DFT results

tetragonal Zr$_{4}$FeAg (P4/mcc, #124); r²SCAN; average Bader charge of Zr 0.83 e; average Bader charge of Fe -2.01 e; average Bader charge of Ag -1.30 e
RhIrIn2 (P4/mmm); r²SCAN; average Bader charge of Rh -0.64 e; average Bader charge of Ir -0.98 e; average Bader charge of In 0.81 e
hexagonal NbCo$_{3}$ (P6$_{3}$/mmc, #194); r²SCAN; average Bader charge of Nb 1.16 e; average Bader charge of Co -0.39 e
Ti4Zn2In5 (P2/m); r²SCAN; average Bader charge of Ti 1.03 e; average Bader charge of Zn -0.78 e; average Bader charge of In -0.51 e
tetragonal TiWRh$_{6}$ (P4/mmm, #123); r²SCAN; average Bader charge of Ti 1.56 e; average Bader charge of W 1.13 e; average Bader charge of Rh -0.45 e
tetragonal ThCu$_{4}$Si$_{3}$ (P4/mmm, #123); r²SCAN; average Bader charge of Th 1.77 e; average Bader charge of Cu -0.17 e; average Bader charge of Si -0.36 e
FrGdS4 (P4/nbm); r²SCAN+rVV10; average Bader charge of Fr 0.82 e; average Bader charge of Gd 1.90 e; average Bader charge of S -0.68 e
Ruddlesden-Popper K$_{3}$Ni$_{2}$F$_{7}$; r²SCAN+U; average Bader charge of K 0.89 e; average Bader charge of Ni 1.48 e; average Bader charge of F -0.81 e